First-principles data

CaSi2 [R-3m], 0.2 at.% excess Si by PBEsol + dilute-defect thermodynamics (remark: the same calculation in r2SCAN missed its lab check on diffusion in compounds; a lower path may exist; may not be converged with the cell's size) => Arrhenius activation energy of D_c for the Ca antisite-vacancy pair at 300 °C, including defect formation and migration 8.93 eV